DFT results

Within PBEsol, SrAg4Sb2 in R-3m, No. 166 (uniaxial strain ∥ [11-20]: +3%, transverse dimensions constant) is found to have a wavenumber of the lowest-lying optical phonon at the Brillouin zone centre (negative if imaginary) of 32.86 cm-1. Within LDA, TiV2Mo in Fm-3m, No. 225 is found to have a wavenumber of the lowest-lying optical phonon at the Brillouin zone centre (negative if imaginary) of 175.2 cm-1. Within PBEsol, In5Ga2P5As2 in R3m, No. 160 ((0001) biaxial strain, ε = +0.75%) is found to have a wavenumber of the lowest-lying optical phonon at the Brillouin zone centre (negative if imaginary) of 29.62 cm-1. Within GFN1-xTB (tight binding), Ti3O in R-3c is found to have a wavenumber of the lowest-lying optical phonon at the Brillouin zone centre (negative if imaginary) of 114.4 cm-1. Within rVV10, Sn2TiTe6 in C2/m, No. 12 is found to have a wavenumber of the lowest-lying optical phonon at the Brillouin zone centre (negative if imaginary) of 24.49 cm-1. Ta3TiCN3 in Pm, No. 6 was studied in PBEsol, where its wavenumber of the lowest-lying optical phonon at the Brillouin zone centre (negative if imaginary) equals 134.6 cm-1, its electron-phonon coupling constant λ equals 0.437 and its mean free path of electrons at 300 K equals 4.101 nm. Within PBEsol, A15 Mo3Ir is found to have a wavenumber of the lowest-lying optical phonon at the Brillouin zone centre (negative if imaginary) of 89.09 cm-1. Within r2SCAN, Ga2NAs in P-4m2, No. 115 (lattice parameters set to Ga2NP values) is found to have a wavenumber of the lowest-lying optical phonon at the Brillouin zone centre (negative if imaginary) of 59.92 cm-1. Within PBEsol, SrNbNO2 in I4cm (-1% uniaxial strain along [110]) is found to have a wavenumber of the lowest-lying optical phonon at the Brillouin zone centre (negative if imaginary) of 93.08 cm-1. Within r²SCAN+D3(BJ)-ATM, Cs2PoBrCl5 in I4mm, No. 107 ((100) biaxial strain, ε = +3%) is found to have a wavenumber of the lowest-lying optical phonon at the Brillouin zone centre (negative if imaginary) of 26.96 cm-1, an average ε_∞ of 3.073 and a mean long-wavelength refractive index of 1.753. Within r2SCAN, Cs2MoOF5 in I4mm is found to have a wavenumber of the lowest-lying optical phonon at the Brillouin zone centre (negative if imaginary) of 55.85 cm-1. Within PBEsol, CaHfCu2 in P4/mmm is found to have a wavenumber of the lowest-lying optical phonon at the Brillouin zone centre (negative if imaginary) of 102.5 cm-1, an ab-plane electron-phonon resistivity at 300 K of 22.30 μΩ-cm, a phonon-limited resistivity along the c axis at 300 K of 76.35 μΩ-cm, an electron-phonon coupling constant λ of 0.377 and a mean free path of electrons at 300 K of 4.914 nm. SnCd3Te4 in I-42m, No. 121 was studied in LDA, where its wavenumber of the lowest-lying optical phonon at the Brillouin zone centre (negative if imaginary) equals 22.03 cm-1. Within PBEsol, Mg4ZnS3Se2 in R3m, No. 160 is found to have a wavenumber of the lowest-lying optical phonon at the Brillouin zone centre (negative if imaginary) of 34.19 cm-1. Within PBEsol, Th2N2Se in P-3m1, No. 164 (-2% [1-100] uniaxial strain) is found to have a wavenumber of the lowest-lying optical phonon at the Brillouin zone centre (negative if imaginary) of 99.53 cm-1, an average ε_∞ of 8.387 and a mean long-wavelength refractive index of 2.896. Within r²SCAN+D3(BJ), Hf4TiS6Se4 in P3m1, No. 156 (uniaxial strain ∥ [1-100]: +1%, transverse dimensions constant) is found to have a wavenumber of the lowest-lying optical phonon at the Brillouin zone centre (negative if imaginary) of 12.62 cm-1. magnesium cyanamide in R-3m, No. 166 was studied in PBEsol, where its wavenumber of the lowest-lying optical phonon at the Brillouin zone centre (negative if imaginary) equals 257.2 cm-1 and its in-plane (⊥ c) lattice thermal conductivity at 300 K equals 20.23 W/(m·K). B2 RhIn ((110) biaxial strain, ε = +0.8%) was studied in PET-OMat-S (machine-learned potential), where its wavenumber of the lowest-lying optical phonon at the Brillouin zone centre (negative if imaginary) equals 151.8 cm-1. Within MACE-MPA-0 (machine-learned potential), CaGeN in P4/nmm, No. 129 is found to have a wavenumber of the lowest-lying optical phonon at the Brillouin zone centre (negative if imaginary) of 109.7 cm-1. Co3TlAl2 in P4/mmm, No. 123 (lattice parameters set to Co3GeAl2 values) was studied in PBEsol, where its wavenumber of the lowest-lying optical phonon at the Brillouin zone centre (negative if imaginary) equals 124.0 cm-1. In2Al2NAs3 in Cm, No. 8 was studied in PET-OMat-S+D3(BJ) (machine-learned potential), where its wavenumber of the lowest-lying optical phonon at the Brillouin zone centre (negative if imaginary) equals 43.15 cm-1. Within PET-OMAD-S (machine-learned potential), CaCuPtSi2 in I-4m2 is found to have a wavenumber of the lowest-lying optical phonon at the Brillouin zone centre (negative if imaginary) of 99.50 cm-1. Within HISS, Hf2ZrIn3 in Cmmm, No. 65 is found to have a wavenumber of the lowest-lying optical phonon at the Brillouin zone centre (negative if imaginary) of 110.8 cm-1. Within PBEsol, La2LiZnSi2 in P-6m2, No. 187 is found to have a wavenumber of the lowest-lying optical phonon at the Brillouin zone centre (negative if imaginary) of 86.58 cm-1, an ab-plane electron-phonon resistivity at 300 K of 76.37 μΩ-cm, a phonon-limited resistivity along the c axis at 300 K of 94.81 μΩ-cm, an electron-phonon coupling constant λ of 0.501 and a mean free path of electrons at 300 K of 3.135 nm.